{"compound": "(111)-oriented C15 Ir2La surface", "system": "top layer a half-occupied layer of Ir, then La", "method": "r2SCAN", "E_vac − E_F [eV]": 2.8}
{"compound": "SrLaZn2Si2", "space_group": "P-3m1", "system": "(10-11) surface, ending in Zn over Si", "method": "r2SCAN", "E_vac − E_F [eV]": 3.5}
{"compound": "(001)-oriented Pt3IrSi4 surface", "space_group": "Pm", "system": "top layer Si, then Pt, Pt, Si, Si and Ir", "method": "r2SCAN", "E_vac − E_F [eV]": 4.8}
{"compound": "(01-12)-oriented Cu3NiMg2 surface", "space_group": "R-3m", "system": "top layer a half-occupied layer of Mg, then NiCu", "method": "r2SCAN", "E_vac − E_F [eV]": 4.0}
{"compound": "(110)-oriented clathrate-I Au3Ba4Si20 surface", "system": "top layer a half-occupied layer of BaAu, then Si", "method": "r2SCAN", "E_vac − E_F [eV]": 3.8}
{"compound": "Ta3W", "space_group": "P4/mmm", "system": "(100) surface, ending in 2 Ta over TaW", "method": "r2SCAN", "E_vac − E_F [eV]": 4.9}
{"compound": "(110)-oriented Cu3Pt2La surface", "space_group": "Cmmm", "system": "top layer LaPt, then Cu", "method": "r2SCAN", "E_vac − E_F [eV]": 3.6}
{"compound": "Ho2Ni2Pb", "space_group": "Cmmm", "system": "(010) surface, ending in half a plane of Pb over Ho", "method": "r2SCAN", "E_vac − E_F [eV]": 4.6}
{"compound": "Ti3VN4", "space_group": "Pm-3m", "system": "(110) surface, ending in TiVN2 over Ti2N2", "method": "r2SCAN", "E_vac − E_F [eV]": 3.3}
{"compound": "(001)-oriented NiNbB surface", "space_group": "Cmcm", "system": "top layer NiNbB, then NiNbB", "method": "r2SCAN", "E_vac − E_F [eV]": 4.2}
{"compound": "Co2HfAl", "space_group": "Fm-3m", "system": "(100) surface, ending in HfAl over 2 Co", "method": "r2SCAN", "E_vac − E_F [eV]": 3.5}
{"compound": "(0001)-oriented Al4Ti8CN3 surface", "space_group": "P-3m1", "system": "top layer Ti, then C", "method": "r2SCAN", "E_vac − E_F [eV]": 4.7}